Computed values

| compound | space group | method | remark | energy of mixing from Zn3SSe2 and Zn3STe2 in the Cc structure [meV/atom] |
|---|---|---|---|---|
| Zn3STeSe | Cc, no. 9 | OFR2 | doubtful: it includes the strain energy of another functional's geometry | 9.109 |
| Zn6S2Te3Se | P1 | OFR2 | doubtful: it includes the strain energy of another functional's geometry | 6.312 |